Calculated properties

Compound, Symmetry, Method, K_0 [GPa]
RuSc6TeSe, "P-6, No. 174", PET-OMAD-S (machine-learned potential), 74
Pt6Y2Si, "R-3m, No. 166", PET-MAD-S 1.6 (machine-learned potential), 158
Cu2Ag5, "R-3m, No. 166", EAM (force field), 110
Co6MnP4, "P-6m2, No. 187", MACE-MPA-0 (machine-learned potential), 217
Al6P5Sb, "C2, No. 5", PBEsol, 80
BiAg3Rb2CsSb, "R3m, No. 160", PET-MAD-S 1.6 (machine-learned potential), 17
W3TaS2Se6, "P-6m2, No. 187", optB88-vdW, 50
NiCoRuV, "Pmmm, No. 47", PBEsol, 265